Simulation summary

## LiSrN [Pnma, no. 62]
optB86b-vdW results
net spin moment: 0.00 μ_B/atom

## Li$_2$PdH$_4$ [I4$_1$/acd, no. 142]
r2SCAN+rVV10 results
net spin moment: 0.00 μ_B/atom